Compound	Theory	Remark	Result
molybdenum monocarbide (10-11)/RbNdSe2(0001) interface	r2SCAN+rVV10 with HSE06 band edges	this method failed a lab check: a barrier's change between two metals on one substrate; 4f levels left out	Schottky barrier Φ_n 2.42 eV; Schottky barrier Φ_p 0.09 eV
platinum(001) on a zirconia(111) (baddeleyite type) substrate	r2SCAN+rVV10	-	equilibrium interfacial distance d_0 1.53 Å
diplatinum silicide contact on aluminum nitride (10-10)	r²SCAN	-	γ_int 1.88 J m⁻²
TaNi3(001)/selenium(10-10) interface	r2SCAN+rVV10 with HSE06 band edges	this method failed a lab check: a barrier's change between two metals on one substrate	Schottky barrier Φ_n 1.11 eV; Schottky barrier Φ_p 0.47 eV
lithium phosphide (0001)/cesium oxide (0001) stack	r2SCAN+rVV10 with HSE06 band edges	-	valence-band edge of the film above that of the substrate -0.62 eV; conduction-band edge of the film above that of the substrate -1.60 eV
Pnma MoO3(100) on Pm-3m SrTiO3(110)	r2SCAN+rVV10 with HSE06 band edges	-	valence-band edge of the film above that of the substrate -2.14 eV; conduction-band edge of the film above that of the substrate -2.27 eV
tungsten carbide contact on aluminum arsenide (110)	r²SCAN	-	γ_int 2.57 J m⁻²
Y3Si5 contact on silicon(001), with segregated Mg	r2SCAN with HSE06 band edges	this method failed its lab check	Schottky barrier Φ_n 0.23 eV; Schottky barrier Φ_p 0.89 eV
crystalline PdV on top of amorphous zirconia, interfacial oxygen 2 nm⁻²	r²SCAN	a learned potential made the glass	work function of the separated electrode 4.799 eV; unrelaxed W_ad 2.987 J m⁻²
C2/m Zn2V2O7(110) on Fm-3m Na2Se(111)	r2SCAN+rVV10 with HSE06 band edges	-	valence-band edge of the film above that of the substrate -2.60 eV; conduction-band edge of the film above that of the substrate -2.09 eV
titanium trialuminide (112)/aluminum phosphate (10-10) interface	r2SCAN+rVV10	-	shortest distance across the interface 1.94 Å; interfacial dipole shift -0.62 eV
palladium sulfide (101)/cubic zirconia(110) interface	r2SCAN+rVV10	-	work of separation (WoS) 1.03 J m⁻²; shortest distance across the interface 2.08 Å; interfacial dipole shift 0.54 eV